DFT results

Co2AlSi [Fm-3m], (110) biaxial strain, ε = +0.8% by HISS => net magnetic moment 0.37 μB per atom
Heusler MnCo2Sn, shear strain of +2.25% between the [110] and [001] directions by r2SCAN+rVV10 => net magnetic moment 1.30 μB per atom [experimental value: unstrained MnCo2Sn (Fm-3m): saturation moment per atom 1.27 μB]
Au2AgCoIn2 [P-4m2] by DFT-LDA (remark: not the ground state) => net magnetic moment 0.24 μB per atom
MgCdVO4 [Cm] by r2SCAN+D3(BJ) => net magnetic moment 0.14 μB per atom